Calculated properties

Ag₃SO₄F (P4̄3m), uniaxially strained by -2% along [110]; TM; E_strained − E_unstrained 0.434 meV per atom; tension-positive uniaxial stress -0.505 GPa